First-principles data

SOGGA gives NiAg11Sn4 (Pmm2) a mean density of states in a window of roughly ±0.4 eV centred on E_F of 0.338 states/eV per atom.